[ωB97M-V//ωB97X-D3(BJ)] gas-phase ion-pair formation e⁻ + SiMe3Br → SiMe2Br⁺ + CH3⁻ + e⁻ (remark: not checked against measurements): reaction threshold energy from thermochemistry at 0 K = 10.51 eV
[r²SCAN] MoSi2 (No. 139), interstitial Li atom (Li_i): q_Bader(Li) = 0.72 e, local magnetic moment on Li = 0.0 μ_B, trace of the relaxation volume tensor = 10.9 Å3, d_min(Li-Si) = 2.02 angstrom, d_min(Li-Mo) = 2.53 angstrom
[r2SCAN ΔSCF on HSE06 geometries] model 2 of the SiO2/Si(001) interface, O atom (bonded to 2 Si at 1.61 to 1.63 Å with an angle of 140°; 1.9 Å from the defect's centre; 0.3 Å into the amorphous SiO2 from the interface) at an O vacancy with added H (charge +1; 1.3 Å into the Si from the interface) in a stack (remark: atoms' shifts narrowly missed their lab check; one small model of the interface): O 1s CLS vs. mean BE inside defect-free a-SiO2 = -0.18 eV
[r²SCAN] PdSi (No. 62), Si–vacancy pair on the Pd sublattice (remark: not checked against measurements; a lower path may exist): migration volume along b = 6.9 Å3, effective attempt frequency ν* from the Vineyard formula, b direction = 1.1 THz, modulus of the imaginary phonon frequency at the saddle-point configuration, jump along [010] = 2.1 THz
[r²SCAN] a-In–Ga–Zn–O with cation ratio In:Ga:Zn = 10:1:1, O atom (bonded to 3 In and 1 Zn; 2.74 Å from the defect) at interstitial H (charge +1; as a hydroxyl; nearest metals In at 2.6 Å, In at 2.6 Å, Ga at 2.7 Å, In at 3.1 Å and Zn at 3.2 Å) (remark: not checked against measurements; a learned potential made the glass; without the cell's charged background, about 0.2 eV higher per unit of positive charge; with the core hole its sign may differ): initial-state ΔBE(O 1s) vs. the O mean in the defect-free film = 0.28 eV, O 1s BE shift (initial state only, same atom, defective minus pristine) = 0.00 eV
[transition-state theory on optB88-vdW//r2SCAN+rVV10] amorphous SiO2 with 4.1 OH per nm², (2,4-dimethylpentadienyl)(ethylcyclopentadienyl)ruthenium adsorbed on a full inhibitor layer of (dimethylamino)trimethylsilane (bound by SiMe3(NMe2) + H* → SiC3H9* + C2H7N; 2.8 per nm²), less one molecule per cell,, 1.45 nm² cell (remark: not checked against measurements; one patch of a glass that a learned potential made; the slab has a lower form; with estimated vibrations): Arrhenius activation energy for molecular desorption (250 °C) = 0.93 eV, log10 of the rate coefficient for molecular desorption in s⁻¹ at 150 °C = 7.8, log10 of the rate coefficient for molecular desorption in s⁻¹ at 250 °C = 9.9, log10 of the rate coefficient for molecular desorption in s⁻¹ at 350 °C = 11.3
[transition-state theory on optB88-vdW//r2SCAN+rVV10] clean molybdenum (110) surface, reaction Ru(EtCp)2 → Ru(EtCp)* + EtCp* (Ru(EtCp)2 = bis(ethylcyclopentadienyl)ruthenium) at a full inhibitor layer of aniline (bound by aniline → C6H6N* + ½ H2; 2.6 per nm²), 1.54 nm² supercell, gas pressure 10 Pa (remark: not checked against measurements; from a constrained structure, not a true saddle; its electronic state is in doubt; the final products' energy is unknown; with estimated vibrations): log₁₀ of the net reaction rate per surface site (s⁻¹) at 150 °C, side reactions ignored = -67.5, log₁₀ of the net reaction rate per surface site (s⁻¹) at 250 °C, side reactions ignored = -54.9, log₁₀ of the net reaction rate per surface site (s⁻¹) at 350 °C, side reactions ignored = -46.3
[CCSD(T)//ωB97X-D3(BJ)] gaseous CBrI, name: bromoiodomethylene (remark: not checked against measurements): electron affinity (vertical) = 1.70 eV, adiabatic electron affinity (AEA) = 2.07 eV, anion vertical detachment energy = 2.23 eV
[r2SCAN+rVV10] amorphous Si36N22C28H54 (SiCN:H, [H] = 39 at.%), reaction Si-N + CH3OH → Si-OCH3 + H-N of one molecule with one Si-N bond, at one 1.77 Å bond picked for a low transition state, with the attacked Si bonded to 2 N and 2 C, and the leaving N to 1 H and 2 Si at angles of 116° and 118° to the bond, in the product (remark: the glass is a bond-switching model; the attacked bond doesn't fully break): net atomic charge on the attacked Si (Bader) = 2.94 e, partial charge (Bader) on the leaving N = -1.62 e, partial charge (Bader) on the molecule's O = -1.38 e, atoms-in-molecules (AIM) net charge of the transferred hydrogen = 0.41 e
[transition-state theory on optB88-vdW//r2SCAN+rVV10] clean ruthenium (0001) surface, trichloro(propyl)silane adsorbed, 1.01 nm² supercell (remark: not checked against measurements): Arrhenius activation energy for molecular desorption (250 °C) = 0.85 eV, log10 of the rate coefficient for molecular desorption in s⁻¹ at 150 °C = 7.6, log10 of the rate coefficient for molecular desorption in s⁻¹ at 250 °C = 9.5, log10 of the rate coefficient for molecular desorption in s⁻¹ at 350 °C = 10.8, log10 of the rate coefficient for molecular desorption in s⁻¹ at 450 °C = 11.7
[RPBE//rev-vdW-DF2] NbI3 on the Si-terminated (10-12) surface of NbSi2 (remark: the same calculation in rev-vdW-DF2 missed its lab check on binding energies; the surface itself rearranges): G_ads (harmonic), 10 Pa, 200 °C = -1.90 eV, G_ads (harmonic), 10 Pa, 300 °C = -1.59 eV, G_ads (harmonic), 10 Pa, 400 °C = -1.28 eV
[r²SCAN] Σ59 (7-13)[11-2] symmetric tilt grain boundary in CsCl-type RhAl: largest cavity radius, center to nearest nucleus = 2.24 angstrom
[rev-vdW-DF2] single Cu atom adsorbed on the pristine β-Mo2N(001) surface (remark: the same calculation in r2SCAN+rVV10 missed its lab check on metal adatoms): atomic adsorption energy with respect to the isolated atom (negative means binding) = -3.284 eV
[r²SCAN] a-In-Zn-O (cation ratio In:Zn = 1:1), O atom (bonded to 2 In and 2 Zn at 2.03 to 2.21 Å), non-defective cell, melt-quench realization 1 (remark: such values missed their lab check; a learned potential made the glass): oxygen-17 quadrupolar coupling C_Q = 2.28 MHz, EFG asymmetry parameter η = 0.69
[B3LYP-D4/C-PCM] the intermediate in the aqueous cleavage of the Si-N bond of Si(OH)3-NH2 (a cluster model of silicon nitride) by HF with H3PO4, 3 further explicit waters, etchant at 1 mol/L, its parts already together, associative path; at this point: adduct: length of the Si–N bond to the leaving group = 1.961 angstrom, Si-F bond length (entering group) = 1.698 angstrom, angle between the newly bound group and the leaving group at the reaction center = 179 deg
[PBEsol (partly with r2SCAN force constants) + T-matrix and Boltzmann transport] wurtzite GaN (No. 186), Fe substitutional on Ga (Fe_Ga), q = +1, S = 4/2, n_def = 1×10²⁰ cm⁻³, without phonon–carrier scattering, orientational average (remark: the same calculation in r2SCAN missed its lab check on dopants that give free carriers; the defect's scattering is probably a little low; leaves out scattering by the defect's spin or reorientation; from a small supercell, whose images affect the defect strongly; sensitive to a small gap between the defect's levels): reduction in lattice thermal conductivity at 300 K = 51 %, 300 K thermal resistivity rise due to defects = 4.6 m K/kW
[r²SCAN] cerium-doped HfO2, monoclinic P21/c polymorph, 12.5% cation-site doping, zero external stress, random alloy modelled by one Hf28Ce4O64 SQS (remark: not checked against measurements): direction-averaged optical permittivity = 4.80
[HSE] a Si dangling bond (backed by two Si and one O) with P in place of the Si near the interface of Al2O3 on Si(001), 0.6 Å into the Si from interface 1, the upper (001) face of Si against Al2O3 (remark: one site in one model; this method missed its lab check): isotropic P-31 hyperfine parameter of the atom with the largest spin population, charge -1 = 82.3 MHz
[r2SCAN molecular dynamics] Si(100)-(2×1), with one NH2 and one H on each dimer, and every NH2 on the same side of the row, recoil ejection of H from the surface, T = 0 K, cell area A = 1.18 nm², E_recoil = 5.447 eV, outward and ⊥ surface, outermost H bound to 1 surface N, single trajectory: H kinetic energy perpendicular to the surface at 1.76 fs = 3.74 eV, H kinetic energy perpendicular to the surface at 4.1 fs = 1.35 eV, H kinetic energy perpendicular to the surface at 8.45 fs = 0.35 eV, H kinetic energy perpendicular to the surface at 14.72 fs = 0.33 eV, H kinetic energy perpendicular to the surface at 21.06 fs = 0.32 eV
[GGA-PBEsol] wurtzite ZnO (No. 186), Zn-vacancy-assisted migration of Zn-site Li, path: the lowest for long-range travel within one plane, charge -3 (remark: the pair may not be bound; a rival form or path lies close; not checked against measurements): lowest eigenvalue of the saddle-point elastic dipole tensor relative to the orientation-averaged ground state (positive for lattice expansion) = -8.3 eV, middle eigenvalue of ΔP = P_saddle − ⟨P_ground state⟩, with ⟨ ⟩ the average over orientations (positive for lattice expansion) = -3.5 eV, largest principal value of the saddle-point elastic dipole tensor relative to the orientationally averaged ground-state dipole tensor (positive for lattice expansion) = -0.3 eV
[r2SCAN + Kubo-Greenwood on PBEsol geometries] NiSi2 (No. 225), random vacancies on the Si sublattice, 2.9 defects per 100 lattice sites, i.e. 4% of the Si sublattice, static lattice, directionally averaged (remark: not checked against measurements): residual resistivity ρ0 = 39.4 μΩ·cm, specific residual resistivity of the defects ρ0/c = 14 μΩ cm per % of sites
[r2SCAN+rVV10//rev-vdW-DF2] IrH(PF3)4/IrSi(011), Si-terminated, axes b < a < c (remark: the same calculation in rev-vdW-DF2 missed its lab check on binding energies): G_ads (harmonic), 10 Pa, 200 °C = 0.28 eV, G_ads (harmonic), 10 Pa, 300 °C = 0.58 eV, G_ads (harmonic), 10 Pa, 400 °C = 0.89 eV
[HSE] h-BN (P63/mmc), Mg on B's site (remark: not checked against measurements): 0–0 transition energy for electron capture starting from charge state 0 = 3.51 eV, Franck–Condon shift for electron capture at charge 0 = 0.66 eV, mean phonon energy ħω for electron capture at q = 0 = 125 meV, classical electron capture barrier ΔEb (initial charge 0) = 3.10 eV, peak photon energy emitted if electron capture by the 0 charge state is radiative = 2.86 eV, luminescence band width at 300 K for capture of an electron by the defect with charge 0 = 0.68 eV
[CCSD(T)//ωB97X-D3(BJ)] gaseous SiMeEt, name: ethyl(methyl)silicon: adiabatic electron affinity (AEA) = 0.50 eV